{"compound": "Nb5B6", "space_group": "Cmmm", "system": "with the a axis shorter than b", "method": "RPBE + Boltzmann transport", "remark": "the same calculation in r2SCAN missed its lab check", "phonon-limited electrical resistivity along a at 673 K [uOhm cm]": 31.5, "phonon-limited electrical resistivity along b at 673 K [uOhm cm]": 35.7, "phonon-limited electrical resistivity along c at 673 K [uOhm cm]": 39.8, "phonon-limited electrical resistivity at 673 K, averaged over directions [uOhm cm]": 35.3}
{"compound": "CaNiIn4", "space_group": "Cmcm, No. 63", "method": "PBEsol + Boltzmann transport", "remark": "the same calculation in r2SCAN missed its lab check", "phonon-limited electrical resistivity along a at 673 K [uOhm cm]": 21.8, "phonon-limited electrical resistivity along b at 673 K [uOhm cm]": 45.8, "phonon-limited electrical resistivity along c at 673 K [uOhm cm]": 33.3, "phonon-limited electrical resistivity at 673 K, averaged over directions [uOhm cm]": 30.7}
{"compound": "LuCu2", "space_group": "Imma, No. 74", "method": "PBEsol + Boltzmann transport", "remark": "the same calculation in r2SCAN missed its lab check", "phonon-limited electrical resistivity along a at 673 K [uOhm cm]": 29.0, "phonon-limited electrical resistivity along b at 673 K [uOhm cm]": 44.2, "phonon-limited electrical resistivity along c at 673 K [uOhm cm]": 58.6, "phonon-limited electrical resistivity at 673 K, averaged over directions [uOhm cm]": 40.5}
{"compound": "Nb3B4", "space_group": "Immm, No. 71", "method": "PBEsol + Boltzmann transport", "remark": "the same calculation in r2SCAN missed its lab check", "phonon-limited electrical resistivity along a at 673 K [uOhm cm]": 20.6, "phonon-limited electrical resistivity along b at 673 K [uOhm cm]": 26.5, "phonon-limited electrical resistivity along c at 673 K [uOhm cm]": 29.1, "phonon-limited electrical resistivity at 673 K, averaged over directions [uOhm cm]": 24.9}